Simulation summary

cleavage of the Sc–N bond by aqueous OH⁻ in the Sc(OH)F(H₂O)-NHSc(OH)₂(H₂O) cluster model of ScN, 3 further explicit waters, etchant at 1 mol/L, hydrolysis by ωB97M-V/SMD//B3LYP-D4 (remark: this method missed its lab check; the metal has fewer neighbors than in many solids, so may react far more easily than its film; the metal may hold too few waters; ωB97M-V's barriers on metals are below measured ones; forms with a further bridge, which can be much lower, were left out) → electronic part (gas phase) of the Gibbs activation barrier at 25 °C 75.3 kJ mol⁻¹, ΔΔG‡_solv (continuum model, 25 °C) -24.2 kJ mol⁻¹, zero-point vibrational energy (ZPVE) contribution to the Gibbs energy of activation at 25 °C -6.9 kJ mol⁻¹, thermal correction to ΔH‡ at 25 °C (ZPE not included) 0.8 kJ mol⁻¹, −TΔS contribution to ΔG‡ at 25 °C -1.7 kJ mol⁻¹
acid hydrolysis of the Ti–O bond in the TiO₂ cluster model Ti(OH)₂F-OTi(OH)₃ by aqueous H₃O⁺, 3 further explicit waters, etchant at 1 mol/L, hydrolysis by ωB97M-V/SMD//B3LYP-D4 (remark: this method missed its lab check; the metal has fewer neighbors than in many solids, so may react far more easily than its film; the metal may hold too few waters; ωB97M-V's barriers on metals are below measured ones; forms with a further bridge, which can be much lower, were left out) → electronic part (gas phase) of the Gibbs activation barrier at 25 °C 71.0 kJ mol⁻¹, ΔΔG‡_solv (continuum model, 25 °C) -25.8 kJ mol⁻¹, zero-point vibrational energy (ZPVE) contribution to the Gibbs energy of activation at 25 °C 1.1 kJ mol⁻¹, thermal correction to ΔH‡ at 25 °C (ZPE not included) -2.4 kJ mol⁻¹, −TΔS contribution to ΔG‡ at 25 °C 2.5 kJ mol⁻¹
aq. H₂O₂ oxidation of Si(OH)₂F-GeH₃ (Si-Ge bond, SiGe cluster model), 3 further explicit waters, etchant at 1 mol/L, multistep oxidation by ωB97M-V/SMD//B3LYP-D4 (remark: this method missed its lab check; ωB97M-V's barriers for Ge and SiGe are far above those from measured etch rates) → electronic part (gas phase) of the Gibbs activation barrier at 25 °C -11.7 kJ mol⁻¹, ΔΔG‡_solv (continuum model, 25 °C) 36.8 kJ mol⁻¹, zero-point vibrational energy (ZPVE) contribution to the Gibbs energy of activation at 25 °C 3.6 kJ mol⁻¹, thermal correction to ΔH‡ at 25 °C (ZPE not included) -3.6 kJ mol⁻¹, −TΔS contribution to ΔG‡ at 25 °C 60.1 kJ mol⁻¹
the aqueous cleavage of the Si-N bond of Si(SiH3)(NH2)2-NHSiH3 (a cluster model of silicon-rich nitride) by water (helped by H3PO4), 3 further explicit waters, etchant at 1 mol/L, associative path by ωB97M-V/SMD//B3LYP-D4 (remark: this method missed its lab check; probably overstates the barrier, as another protonated group would leave first; another of the molecules may react from a side branch more easily; ωB97M-V's Si-N barriers are far below those from measured etch rates) → electronic part (gas phase) of the Gibbs activation barrier at 25 °C 156.9 kJ mol⁻¹, ΔΔG‡_solv (continuum model, 25 °C) -115.5 kJ mol⁻¹, zero-point vibrational energy (ZPVE) contribution to the Gibbs energy of activation at 25 °C -3.6 kJ mol⁻¹, thermal correction to ΔH‡ at 25 °C (ZPE not included) -6.5 kJ mol⁻¹, −TΔS contribution to ΔG‡ at 25 °C 15.0 kJ mol⁻¹
Si–Ge bond oxidation by peracetic acid in water (Si(OH)₂F–GeH₃ cluster model of SiGe), 3 further explicit waters, etchant at 1 mol/L, multistep oxidation by ωB97M-V/SMD//B3LYP-D4 (remark: this method missed its lab check; ωB97M-V's barriers for Ge and SiGe are far above those from measured etch rates) → electronic part (gas phase) of the Gibbs activation barrier at 25 °C -15.3 kJ mol⁻¹, ΔΔG‡_solv (continuum model, 25 °C) 17.2 kJ mol⁻¹, zero-point vibrational energy (ZPVE) contribution to the Gibbs energy of activation at 25 °C 7.5 kJ mol⁻¹, thermal correction to ΔH‡ at 25 °C (ZPE not included) -4.1 kJ mol⁻¹, −TΔS contribution to ΔG‡ at 25 °C 62.9 kJ mol⁻¹
the aqueous cleavage of the Ti-O bond of Ti(OH)3-OTi(OH)3 (a cluster model of TiO2) by F⁻, 4 further explicit waters, etchant at 1 mol/L, a path on which the metal first binds the new group by ωB97M-V/SMD//B3LYP-D4 (remark: this method missed its lab check; the metal has fewer neighbors than in many solids, so may react far more easily than its film; the metal may hold too few waters; ωB97M-V's barriers on metals are below measured ones; forms with a further bridge, which can be much lower, were left out) → electronic part (gas phase) of the Gibbs activation barrier at 25 °C 60.7 kJ mol⁻¹, ΔΔG‡_solv (continuum model, 25 °C) -20.0 kJ mol⁻¹, zero-point vibrational energy (ZPVE) contribution to the Gibbs energy of activation at 25 °C -3.4 kJ mol⁻¹, thermal correction to ΔH‡ at 25 °C (ZPE not included) -0.8 kJ mol⁻¹, −TΔS contribution to ΔG‡ at 25 °C 0.8 kJ mol⁻¹
aqueous cleavage of the Si-O bond of Si(OH)3-OGe(OH)3 (a cluster model of SiGe's oxide) by two HF, 3 further explicit waters, etchant at 1 mol/L, its parts already together, associative path by ωB97M-V/SMD//B3LYP-D4 (remark: this method missed its lab check; a lower path may exist) → electronic part (gas phase) of the Gibbs activation barrier at 25 °C -27.7 kJ mol⁻¹, ΔΔG‡_solv (continuum model, 25 °C) -3.4 kJ mol⁻¹, zero-point vibrational energy (ZPVE) contribution to the Gibbs energy of activation at 25 °C 17.7 kJ mol⁻¹, thermal correction to ΔH‡ at 25 °C (ZPE not included) -6.0 kJ mol⁻¹, −TΔS contribution to ΔG‡ at 25 °C 70.4 kJ mol⁻¹
aqueous cleavage of the In-O bond of In(OH)₂(H₂O)-OZn(OH)(H₂O)₂ (a cluster model of an oxide of In, Ga, Zn or Sn, such as IGZO or ITO) by HCl, 3 further explicit waters, etchant at 1 mol/L, its parts already together, a path on which the metal first binds the new group by ωB97M-V/SMD//B3LYP-D4 (remark: this method missed its lab check; the metal has fewer neighbors than in many solids, so may react far more easily than its film; the metal may hold too few waters; ωB97M-V's barriers on metals are below measured ones; forms with a further bridge, which can be much lower, were left out) → electronic part (gas phase) of the Gibbs activation barrier at 25 °C 76.1 kJ mol⁻¹, ΔΔG‡_solv (continuum model, 25 °C) -43.3 kJ mol⁻¹, thermal correction to ΔH‡ at 25 °C (ZPE not included) -2.3 kJ mol⁻¹, −TΔS contribution to ΔG‡ at 25 °C 6.6 kJ mol⁻¹